Calculated properties

With DFT-r2SCAN, we obtain for the (100) face of Zr2Au (I4/mmm, tetragonal) (slab thickness = 9.9 Å) a work function of 3.4 eV.
With DFT-PBEsol, we obtain for the (100) surface of TiSiGe (Fdd2) (6.1 Å film) a work function of 4.1 eV.
Calculations on a (001) film of InTe (about 9 Å thick, with Ga for the outermost In) with DFT-PBE (remark: doubtful) yield a work function of 4.4 eV.
As measured, Si (Fd-3m) has a work function of 4.85 eV (single crystal, (001) face, 2x1 reconstructed clean surface). Calculations on the (001) face of β-tin Si (I4_1/amd, tetragonal) (slab thickness = 7.9 Å) with DFT-r2SCAN yield a work function of 4.5 eV.
With DFT-PBE, we obtain for a (111)-oriented slab of Pd (approximately 9 Å thick, with Co on the outermost Pd sites) a work function of 4.8 eV.
With DFT-PBE, we obtain for neutral Cd on the Te site (Cd(Te)) (next to 3 Ni and 3 Ti) in a sheet of CdNiTiTe4 (supercell of 28 atoms) (remark: doubtful) a work function of 4.6 eV.
Calculations on the (111) face of AuCu3-type YIn3 (slab thickness = 10.5 Å) with DFT (LDA) yield a work function of 4.2 eV.
With DFT-PBEsol, we obtain for the (100) face of TiNiSi2 (Pmmn, orthorhombic) (slab thickness = 3.8 Å) a work function of 4.7 eV.
With DFT-PBEsol, we obtain for the (010) face of Ti9Se2 (Pbam, orthorhombic) (slab thickness = 23.0 Å) a work function of 3.9 eV.
Calculations on the (001) face of PtPdGeSi (P2_1/m, monoclinic) (slab thickness = 18.2 Å) with DFT-PBEsol yield a work function of 4.6 eV.
Calculations on the (11-20) face of VGe2Sb (R3m, rhombohedral) (slab thickness = 5.5 Å) with LDA+SOC yield a work function of 4.4 eV.
Calculations on the (100) surface of CuSe2 (Pnnm) (15.0 Å film) with DFT-PBEsol yield a work function of 5.0 eV.
Calculations on the (001) face of ordered In0.5Ga0.5Bi (P-4m2, tetragonal) (slab thickness = 4.8 Å) with DFT-PBEsol yield a work function of 4.7 eV.
Calculations on a (110) film of MnO (about 9 Å thick, with Cd for the outermost Mn) with DFT-PBEsol yield a work function of 4.5 eV.
Measurements on ZrB2 (P6/mmm) find a work function of 3.67 eV (extrapolated to 0 K; increases linearly with temperature, thermionic emission). Calculations on the (11-20) face of AlB2-type ZrB2 (P6/mmm, hexagonal) (slab thickness = 6.3 Å) with DFT-r2SCAN yield a work function of 4.0 eV.
With r2SCAN+rVV10, we obtain for a 2D sheet of NbMoSe4 (Cm, monoclinic) (thickness of 2 layers) a work function of 5.7 eV.